DFT results

Within r2SCAN, a neutral vacancy on the Rh sublattice (V(Rh)) in Zn2Rh2Ba (I4/mmm) (25-atom cell) is found to have a density of states within about 0.4 eV of the Fermi energy of 0.384 states/eV per atom.